DFT results

Ag₄Ca₂GeSn₃ in Amm2 was studied in MS-PBEl (remark: doubtful: it includes the strain energy of another functional's geometry), where its energy of mixing from CaAg2Ge2 and CaAg2Sn2 in the I4/mmm structure equals 2.658 meV/atom.